DFT results

HSE06 predicts that the complex formed by calcium at the hafnium position and tungsten at the hafnium position in monoclinic hafnium oxide (P2_1/c, monoclinic) (energetically preferred configuration in each charge state) (remark: the supercell may bias an open shell's anisotropy; not checked against measurements) has a variation in defect formation energy with Fermi level at the top of the valence band, charge state -1, isotropic volume change of -1.5% of 63 meV, a variation in defect formation energy with Fermi level at the top of the valence band, charge state -1, isotropic volume change of +1.5% of -62 meV, a strain-induced shift in formation energy under -2% in-plane biaxial strain on (001), q = -1, EF = E_VBM of 159 meV, a strain-induced shift in formation energy under +2% in-plane biaxial strain on (001), q = -1, EF = E_VBM of -186 meV, a formation energy relative to the unstrained crystal at -1% strain under [100] uniaxial stress, charge -1, Fermi energy at the valence band edge of 60 meV and a formation energy relative to the unstrained crystal at +1% strain under [100] uniaxial stress, charge -1, Fermi energy at the valence band edge of -61 meV.